Computed values

Formula; Symmetry; Case; Theory; Result; observed
CsRbNa2Ti2O6; Amm2; -; r2SCAN meta-GGA; "lowest zone-centre optic mode frequency (negative when imaginary) 36.80 1/cm; mean electronic dielectric constant ε_∞ 3.310; mean long-wavelength refractive index 1.819"; -
Ni2SnO4; No. 227; on the lattice of Ni2GeO4; GGA-PBEsol; lowest zone-centre optic mode frequency (negative when imaginary) 127.5 1/cm; -
AlB2-type hafnium diboride; -; -; r2SCAN meta-GGA; lowest zone-centre optic mode frequency (negative when imaginary) 445.9 1/cm; -
Ta8Ge3C; No. 89; -; GGA-PBEsol; lowest zone-centre optic mode frequency (negative when imaginary) 72.10 1/cm; -
calcium orthostannate; No. 55; -; r2SCAN meta-GGA; "lowest zone-centre optic mode frequency (negative when imaginary) 107.2 1/cm; κ_l,avg (300 K) 11.27 W/m-K; average lattice thermal conductivity of the isotopically pure crystal at 300 K 11.46 W/m-K"; -
Al8P4As3Sb; No. 156; -2.25% uniaxial strain along [11-20]; SevenNet-0 (machine-learned potential); lowest zone-centre optic mode frequency (negative when imaginary) 31.66 1/cm; -
VTi2SiC4; No. 156; on the lattice of WTi2SiC4; r2SCAN meta-GGA; lowest zone-centre optic mode frequency (negative when imaginary) 90.03 1/cm; -
MoSi2-type AlAu2; No. 139; -; r2SCAN meta-GGA; lowest zone-centre optic mode frequency (negative when imaginary) 86.76 1/cm; -
pseudobrookite-type aluminum titanate; -; +2% uniaxial strain along [001], other dimensions held; r2SCAN meta-GGA; "lowest zone-centre optic mode frequency (negative when imaginary) 137.7 1/cm; mean electronic dielectric constant ε_∞ 3.859; mean long-wavelength refractive index 1.964"; unstrained Al2TiO5 (Cmcm): refractive index 2.025 (at 589 nm, least principal value)
BaSrBiVO6; No. 146; -; GGA-PBEsol; "lowest zone-centre optic mode frequency (negative when imaginary) 99.61 1/cm; mean electronic dielectric constant ε_∞ 6.624; mean long-wavelength refractive index 2.574"; -
2H-tungsten diselenide; -; +1.5% biaxial strain in the (0001) plane; GFN1-xTB (tight binding); lowest zone-centre optic mode frequency (negative when imaginary) 21.50 1/cm; -
CsNaSn2Sb2; No. 164; -; SevenNet-l3i5 (machine-learned potential); lowest zone-centre optic mode frequency (negative when imaginary) 33.88 1/cm; -